Relaxed structures from a DFT study of a free-standing (100) film of 5 cation layers cut from non-polar orthorhombic (Pbcn) HfO2; indexed on a 4.9 × 5.7 × 5.2 Å cell, bare

They can include metastable forms, forms that only their symmetry keeps from distorting, and reference structures, such as a clean host or a free molecule. Many lattices were held, and may come from another functional. Learned potentials proposed many of the starting structures, and made any amorphous part.

A film (10 Hf and 20 O atoms), relaxed in r2SCAN+rVV10:
30
Lattice="5.2045 0 0 0 5.7082 0 0 0 26.1" pbc="T T F"
O 5.04 1.113 7.004
O 2.438 3.967 7.004
Hf 3.697 2.558 7.661
Hf 1.094 5.412 7.661
O 2.514 1.01 8.257
O 5.117 3.864 8.257
O 3.438 2.768 9.728
O 0.836 5.622 9.728
Hf 2.261 1.235 10.351
Hf 4.863 4.089 10.351
O 0.822 2.541 10.99
O 3.424 5.395 10.99
O 2.706 1.647 12.407
O 0.104 4.501 12.407
Hf 3.907 0.095 13.051
Hf 1.305 2.949 13.051
O 5.106 1.648 13.695
O 2.504 4.502 13.695
O 1.788 2.542 15.112
O 4.391 5.396 15.112
Hf 0.348 1.236 15.751
Hf 2.95 4.091 15.751
O 4.38 2.774 16.376
O 1.777 5.628 16.376
O 0.077 0.997 17.841
O 2.679 3.851 17.841
Hf 4.105 2.551 18.439
Hf 1.503 5.406 18.439
O 2.76 1.106 19.096
O 0.157 3.96 19.096

A film (10 Hf and 20 O atoms), relaxed in r2SCAN+rVV10:
30
Lattice="5.2045 0 0 0 5.7082 0 0 0 26.1" pbc="T T F"
O 4.098 0.427 7.019
O 1.495 3.281 7.019
Hf 2.841 1.835 7.678
Hf 0.239 4.689 7.678
O 1.415 0.537 8.279
O 4.017 3.391 8.279
O 3.116 1.613 9.738
O 0.514 4.467 9.738
Hf 1.682 0.298 10.368
Hf 4.284 3.152 10.368
O 0.538 1.865 11.012
O 3.14 4.719 11.012
O 3.774 2.706 12.402
O 1.172 5.56 12.402
Hf 0.045 1.427 13.051
Hf 2.647 4.281 13.051
O 3.775 0.147 13.7
O 1.172 3.001 13.7
O 0.541 0.986 15.089
O 3.143 3.84 15.089
Hf 1.685 2.553 15.733
Hf 4.287 5.407 15.733
O 3.119 1.239 16.364
O 0.517 4.093 16.364
O 1.42 2.317 17.822
O 4.022 5.171 17.822
Hf 2.847 1.018 18.423
Hf 0.245 3.872 18.423
O 4.104 2.426 19.081
O 1.502 5.281 19.081
